{"compound": "tetragonal Sr₂SnBi₄", "space_group": "I4/mmm", "method": "r2SCAN+rVV10", "resistivity times mean free path along worst axis [×10⁻¹⁶ Ω m²]": 26.3}
{"compound": "orthorhombic CsLiCdP₂O₇", "space_group": "Pmc2₁", "method": "r2SCAN shifted to the HSE06 gap", "onset of direct absorption at 1 per μm [eV]": 6.59, "theoretical onset above band gap [eV]": 0.96, "onset of direct absorption at 10 per μm [eV]": 7.30, "direct absorption at 589 nm [per μm]": 0.00, "efficiency of an ideal solar cell 0.5 μm thick by direct absorption [%]": 0.0}
{"compound": "monoclinic LaMgCrSnO₆", "space_group": "Pc", "method": "r2SCAN+U shifted to the HSE06 gap", "refractive index at 589 nm (perpendicular to the ab plane)": 2.05, "refractive index at 589 nm (along b)": 2.06, "refractive index at 589 nm (along a)": 2.07}
{"compound": "CaYNi", "space_group": "C2/m", "method": "r2SCAN meta-GGA", "resistivity times mean free path along worst axis [×10⁻¹⁶ Ω m²]": 25.5, "spin polarisation of current [%]": -2}
{"compound": "rhombohedral CaEuSe₂", "space_group": "R3̄m", "method": "r2SCAN+rVV10", "formation energy [eV per atom]": -2.33}
{"compound": "rhombohedral ZnGe(SO₄)₃", "space_group": "R3c", "method": "r2SCAN meta-GGA", "shear modulus [GPa]": 40.2, "Young's modulus [GPa]": 102, "Poisson ratio": 0.27, "density [g/cm³]": 3.33, "hydrostatic bulk modulus [GPa]": 64.4, "universal anisotropy index": 1.4}
{"compound": "Pd4Pt4Cu", "space_group": "I4/mmm", "method": "r2SCAN meta-GGA", "interband ε2 (0.5 eV)": 138, "interband ε2 (0.75 eV)": 81, "interband ε2 (1 eV)": 51, "interband ε2 (1.25 eV)": 39, "interband ε2 (1.5 eV)": 31, "interband ε2 (2 eV)": 21}
{"compound": "orthorhombic CuSnAsS₄", "space_group": "Imma", "method": "r2SCAN meta-GGA", "electron density of states mass [m_e]": 0.36, "effective density of conduction states at 300 K [per cm³]": 5.4e+18, "distance to the next conduction band [eV]": 0.00, "hole mass [m_e]": 0.89, "hole density of states mass [m_e]": 2.8, "effective density of valence states at 300 K [per cm³]": 1.2e+20}
{"compound": "orthorhombic ordered W₀.₁₈₇₅Mo₀.₈₁₂₅", "space_group": "Amm2", "method": "r2SCAN meta-GGA", "absorption of a small sphere in water (400 to 700 nm) [μm²/μm³]": 9.0, "absorption of a small sphere in water (700 to 1350 nm) [μm²/μm³]": 4.8}
{"compound": "rhombohedral Ba₂Ni₂Rh", "space_group": "R3̄m", "method": "r2SCAN+rVV10", "net magnetic moment [μB per atom]": 0.15}
{"compound": "tetragonal Cu₆TaO₈", "space_group": "I422", "method": "r2SCAN meta-GGA", "states at Fermi level with spin-orbit coupling [per eV per atom]": 0.31, "cohesive energy with spin-orbit coupling [eV/atom]": 4.74}
{"compound": "orthorhombic CaLaNi₂", "space_group": "Amm2", "method": "r2SCAN meta-GGA", "electrons per atom (filled shells, La 5d)": 2.5, "band centre from the Fermi level (filled shells, La 5d) [eV]": -2.02, "electrons per atom (filled shells, La 4f)": 0.2, "band centre from the Fermi level (filled shells, La 4f) [eV]": -1.52, "electrons per atom (filled shells, Ni 3d)": 9.0, "band centre from the Fermi level (filled shells, Ni 3d) [eV]": -1.69}
{"compound": "orthorhombic SrPd₄P₂", "space_group": "Cmmm", "method": "r2SCAN meta-GGA", "unscreened plasma energy of free electrons [eV]": 3.95, "least unscreened plasma energy over polarisations [eV]": 3.72, "lowest plasmon [eV]": 13.99, "plasmonic quality −ε1/ε2 at 633 nm": 0.11, "sunlight absorbed by an opaque piece [%]": 42, "daylight through a 10 nm film [%]": 33}
{"compound": "Pd2InAl", "space_group": "P4/mmm", "method": "r2SCAN meta-GGA", "colour CIELAB (L*)": 72, "colour CIELAB (a*)": 3, "colour CIELAB (b*)": -2, "colour CIELAB (C*)": 4}
{"compound": "tetragonal YbOs₂Si₂", "space_group": "I4/mmm", "method": "r2SCAN meta-GGA", "interband ε2 (0.5 eV)": 79, "interband ε2 (0.75 eV)": 45, "interband ε2 (1 eV)": 24, "interband ε2 (1.25 eV)": 17, "interband ε2 (1.5 eV)": 14, "interband ε2 (2 eV)": 11}
{"compound": "SrPt3Rh4O12", "space_group": "Im-3", "method": "r2SCAN meta-GGA", "states at the Fermi level [per eV per atom]": 0.27}